DFT results

Compound	Space group	System	Theory	Remark	Result
BN	F-43m	Be on B's site next to Be on B's site, in its lowest form at each charge	HSE06	the spin is unsure; not checked against measurements	V$_{rel}$ (q = 0) 5.4 Å3; minimum dE_f/dε over defect orientations for biaxial tensile strain in the (001) plane, charge state 0 -246 meV/%; (dE_f/dε_∥)_max over orientations, (001) biaxial strain, tension positive, q = 0 -140 meV/%; dE_f/dε for uniaxial stress ∥ [110] (ε > 0 in tension, q = 0, min. over orientations) -140 meV/%; dE_f/dε for uniaxial stress ∥ [110] (ε > 0 in tension, q = 0, max. over orientations) 0 meV/%
hydroxylated (101) face of α-cristobalite SiO$_2$ with 4.9 OH nm⁻² present as single silanols	-	band of the bend of CH bonded to two C and Ru (the 5th highest in wavenumber of 6 such; 2 modes per cell) at the reacting site before the step O-Ru(C5H5)(CO)2* + H2O → O-Ru(OH)(CO)2* + CpH (earlier: RuCpEt(CO)2 binds at O-H and loses Et as C2H6), A$_{cell}$ = 1.6 nm²	PBEsol	not checked against measurements	IR band intensity per simulation cell (electric field along the surface normal) 0.7 km/mol
HfO$_2$($\bar{1}$11) (monoclinic, clean surface)	-	Cl atom (bonded to Al, and to Hf of the surface; one of 2 alike) of intact adsorbed AlCl3, coverage = 0.76/nm2	PBEsol ΔSCF on r2SCAN+rVV10 geometries	its lab check passed, but had no case like this	Cl 2p3/2 binding energy (referenced to the vacuum level of the adsorbate-free surface, calibrated to one measured line) 204.55 eV
Si$_2$Ta	P6$_2$22	V_Si–N complex, N with 1 Si and 2 Ta neighbors	r2SCAN+rVV10 on rescaled r2SCAN geometries	not checked against measurements	interstitial N–vacancy binding energy without zero-point correction (positive = attractive) 1.23 eV; vacancy trap binding energy for the nitrogen interstitial (attraction positive, r2SCAN ZPVE included) 1.25 eV